First-principles data

compound, space group, functional, result
hexagonal Sc3Al, P63/mmc, vdW-DF-cx, V/N 21.0 A^3/atom
tetragonal CaMg4Cd2, P42/mnm, r²SCAN, "intrinsic London penetration depth from r²SCAN, with any correction for spin-orbit coupling 50 nm; r2SCAN superconducting coherence length in the clean limit, including any spin-orbit correction 2023 nm; r2SCAN λ⟨ω²⟩ with spin-orbit correction where applied 101 meV²; logarithmic moment ω_log of the Eliashberg spectral function at the r2SCAN level, after any spin-orbit correction 10.1 meV"